{"compound": "ordered Mg0.125Zn0.875O", "space_group": "P3m1, trigonal", "system": "gap: HSE06, wavelength: 532, thickness: 500", "method": "r2SCAN with independent particles and HSE06's gap, at 532 nm", "real part of the refractive index at 532 nm (provided the direct gap exceeds the photon energy)": 2.00, "birefringence at 532 nm (if below the direct band gap)": 0.003}
{"compound": "Cs4HfO4", "space_group": "P2_1/c, monoclinic", "system": "gap: own, wavelength: 532, thickness: 500", "method": "r2SCAN with independent particles and r2SCAN's gap, at 532 nm", "real part of the refractive index at 532 nm (provided the direct gap exceeds the photon energy)": 1.86, "birefringence at 532 nm (if below the direct band gap)": 0.024}